DFT results

## BaGa$_{3}$Pd$_{5}$ [Cmcm, No. 63]
r2SCAN results
ε″ (interband, 0.5 eV): 84
ε″ (interband, 0.75 eV): 57
ε″ (interband, 1 eV): 36
ε″ (interband, 1.25 eV): 27
ε″ (interband, 1.5 eV): 20
ε″ (interband, 2 eV): 15

## Al$_{3}$IrPt$_{2}$ [P4/mmm, No. 123]
r2SCAN results
ε″ (interband, 3 eV): 9.9
ε″ (interband, 5 eV): 6.5

## La6YS8 [Fm-3m]
r2SCAN+rVV10 results
ε″ (interband, 3 eV): 1.4
ε″ (interband, 5 eV): 4.5

## FeZnGe [Pmmm]
r2SCAN results
ε″ (interband, 0.5 eV): 25
ε″ (interband, 0.75 eV): 21
ε″ (interband, 1 eV): 19
ε″ (interband, 1.25 eV): 21
ε″ (interband, 1.5 eV): 20
ε″ (interband, 2 eV): 23

## Ag$_{5}$Ca$_{6}$Sn [Immm, No. 71]
r2SCAN results
ε″ (interband, 3 eV): 5.5
ε″ (interband, 5 eV): 3.8

## Ir$_{2}$MoRh [Ama2, No. 40]
r2SCAN results
ε″ (interband, 0.5 eV): 72
ε″ (interband, 0.75 eV): 65
ε″ (interband, 1 eV): 47
ε″ (interband, 1.25 eV): 42
ε″ (interband, 1.5 eV): 40
ε″ (interband, 2 eV): 47

## Ba$_{2}$Bi$_{2}$In$_{15}$ [R-3m, No. 166]
r2SCAN results
ε″ (interband, 0.5 eV): 163
ε″ (interband, 0.75 eV): 106
ε″ (interband, 1 eV): 70
ε″ (interband, 1.25 eV): 53
ε″ (interband, 1.5 eV): 38
ε″ (interband, 2 eV): 24

## Al$_{2}$Cu$_{2}$Sc [I4/mmm, No. 139]
r2SCAN results
ε″ (interband, 0.5 eV): 32
ε″ (interband, 0.75 eV): 39
ε″ (interband, 1 eV): 28
ε″ (interband, 1.25 eV): 20
ε″ (interband, 1.5 eV): 12
ε″ (interband, 2 eV): 17

## BiAs [R3m]
r2SCAN+rVV10 results
ε″ (interband, 0.5 eV): 20
ε″ (interband, 0.75 eV): 61
ε″ (interband, 1 eV): 52
ε″ (interband, 1.25 eV): 54
ε″ (interband, 1.5 eV): 55
ε″ (interband, 2 eV): 51

## Mg2Rh2Ge [P4/mbm]
r2SCAN results
ε″ (interband, 3 eV): 14
ε″ (interband, 5 eV): 8.3

## CuHfNi$_{2}$ [I4/mmm, No. 139]
r2SCAN results
ε″ (interband, 0.5 eV): 1.4
ε″ (interband, 0.75 eV): 7.4
ε″ (interband, 1 eV): 19
ε″ (interband, 1.25 eV): 33
ε″ (interband, 1.5 eV): 26
ε″ (interband, 2 eV): 26

## AuBaIn$_{2}$ [Cmcm, No. 63]
r2SCAN results
ε″ (interband, 0.5 eV): 47
ε″ (interband, 0.75 eV): 36
ε″ (interband, 1 eV): 26
ε″ (interband, 1.25 eV): 20
ε″ (interband, 1.5 eV): 21
ε″ (interband, 2 eV): 19